Calculated properties

Task: estimate the BEEF-vdW on rescaled rev-vdW-DF2 geometries result for Si in place of one Al atom in the top plane of the Al/Ir-terminated IrAl(110) surface (remark: the same calculation in rev-vdW-DF2 missed its lab check on pure metals).
Answer: substitution energy of Si for Al relative to bulk Si and bulk Al 0.43 eV and E_seg (vs. equivalent site 4.4 Å deep, negative when this site is preferred) -0.56 eV

Q: What does rev-vdW-DF2 give for phosphorus incorporated at one Si lattice site 1.9 Å beneath the TaSi₂(101̄2) surface (Si-terminated) (remark: this method missed its lab check on pure metals)?
A: The substitution energy of P for Si (P referenced to gas-phase PH₃ minus 3/2 H₂, Si to solid Si) is -0.65 eV and the E_seg (vs. equivalent site 4.2 Å deep, negative when this site is preferred) is -0.22 eV.

Task: estimate the BEEF-vdW on rescaled rev-vdW-DF2 geometries result for substitutional Al at the Si site 2.6 Å below the Si/Ti-terminated Ti₅Si₃(0001) surface (remark: the same calculation in rev-vdW-DF2 missed its lab check on pure metals).
Answer: substitution energy of Al for Si relative to bulk Al and bulk Si 1.24 eV and E_seg (vs. equivalent site 5.1 Å deep, negative when this site is preferred) -0.07 eV

Task: estimate the r2SCAN+rVV10 on rescaled rev-vdW-DF2 geometries result for Ta substituting for one Pd atom at a depth of 1.9 Å in Pd(100) (remark: the same calculation in rev-vdW-DF2 missed its lab check on pure metals).
Answer: substitution energy of Ta for Pd relative to bulk Ta and bulk Pd -3.46 eV and E_seg (vs. equivalent site 3.9 Å deep, negative when this site is preferred) -0.22 eV

Task: estimate the r2SCAN+rVV10 on rescaled rev-vdW-DF2 geometries result for substitutional Br at a top-layer Si site of Ni/Si-terminated NiSi(010) (axis convention b < a < c, Br relaxes away from the substitutional site) (remark: the same calculation in rev-vdW-DF2 missed its lab check on pure metals).
Answer: substitution energy of Br for Si (Br referenced to gas-phase HBr minus ½ H₂, Si to solid Si) -0.94 eV and E_seg (vs. equivalent site 5.0 Å deep, negative when this site is preferred) -4.44 eV

Q: What does RPBE on rescaled rev-vdW-DF2 geometries give for the Si-terminated CoSi₂(111) slab with one Sc atom substituted for Si in its uppermost atomic plane (remark: the same calculation in rev-vdW-DF2 missed its lab check on pure metals; the thin clean slab is slightly more stable with its upper planes slid)?
A: The substitution energy of Sc for Si relative to bulk Sc and bulk Si is -0.36 eV and the E_seg (vs. equivalent site 6.1 Å deep, negative when this site is preferred) is -0.78 eV.

Task: estimate the r2SCAN+rVV10 on rescaled rev-vdW-DF2 geometries result for Si in place of one Mo atom 0.1 Å below the Mo/Si-terminated tetragonal MoSi2(110) surface (remark: the same calculation in rev-vdW-DF2 missed its lab check on pure metals).
Answer: substitution energy of Si for Mo relative to bulk Si and bulk Mo 1.84 eV and E_seg (vs. equivalent site 4.6 Å deep, negative when this site is preferred) -3.21 eV

Task: estimate the BEEF-vdW on rescaled rev-vdW-DF2 geometries result for tantalum incorporated at one Si lattice site 3.1 Å beneath the PtSi(011) surface (Si-terminated) (shortest axis b, longest axis c) (remark: the same calculation in rev-vdW-DF2 missed its lab check on pure metals).
Answer: substitution energy of Ta for Si relative to bulk Ta and bulk Si 1.52 eV and E_seg (vs. equivalent site 5.1 Å deep, negative when this site is preferred) -0.37 eV

Task: estimate the r2SCAN+rVV10 on rescaled rev-vdW-DF2 geometries result for substitutional H at a top-layer Si site of the Si-terminated tetragonal WSi₂(112) surface (H sits at the side of the vacancy, whose formation is included) (remark: the same calculation in rev-vdW-DF2 missed its lab check on pure metals).
Answer: substitution energy (H taken from gaseous ½ H2, Si returned to solid Si) 0.39 eV and E_seg (vs. equivalent site 4.4 Å deep, negative when this site is preferred) -1.85 eV

Task: estimate the rev-vdW-DF2 result for the Ga_Ni defect 0.2 Å beneath the Al/Ni-terminated (110) surface of NiAl (off-site relaxation of Ga) (remark: this method missed its lab check on pure metals).
Answer: Ga_Ni defect formation energy with chemical potentials from gas-phase GaH₃ minus 3/2 H₂ for Ga and the ferromagnetic elemental solid for Ni -1.22 eV and E_seg (vs. equivalent site 4.2 Å deep, negative when this site is preferred) -1.65 eV

Q: What does PBEsol on r2SCAN geometries give for substitutional titanium on an tantalum site in a-Ta₂N (arithmetic mean over sites) (remark: not checked against measurements; a learned potential made the glass)?
A: The formation energy of the substitutional atom, bulk Ti and Ta references is -0.94 eV.

Task: estimate the r2SCAN+rVV10 on rescaled rev-vdW-DF2 geometries result for Cu in place of one Sc atom 0.2 Å below the Al/Sc-terminated Al3Sc(111) surface (remark: the same calculation in rev-vdW-DF2 missed its lab check on pure metals).
Answer: substitution energy of Cu for Sc relative to bulk Cu and bulk Sc 2.19 eV and E_seg (vs. equivalent site 4.9 Å deep, negative when this site is preferred) -0.61 eV